Simulation summary

rev-vdW-DF2 run on reaction Mo(PhEt)2* → Mo(PhEt)* + PhEt* on Mo(321) precovered with 7.8 H per nm², 1.67 nm² cell, PhEt: ethylbenzene (remark: DFT didn't follow the whole path) finished: stretched Mo-C bond length in the TS geometry (bond breaking) = 3.18 Å, magnitude of the imaginary vibrational wavenumber at the saddle point, slab kept rigid = 59 cm⁻¹, net adsorbate charge at the transition state from Bader analysis = -1.21 e, zero-point energy correction to the forward activation energy = -0.01 eV
rev-vdW-DF2 run on reaction MoH2(cyclo[CCHCHCHCH])(Cp)* → MoH2(Cp)* + cyclo[CCHCHCHCH]* on Si-terminated Mo5Si3(110) finished: stretched Mo-C bond length in the TS geometry (bond breaking) = 2.99 Å, magnitude of the imaginary vibrational wavenumber at the saddle point, slab kept rigid = 110 cm⁻¹, net adsorbate charge at the transition state from Bader analysis = -1.38 e, zero-point energy correction to the forward activation energy = -0.02 eV